crystal; symmetry; method; remark; bulk modulus [GPa]
Sn2Si7C; P1; DFT-PBEsol; doubtful: it relaxed to a cell whose proportions differ from the given one's by over 8%; 84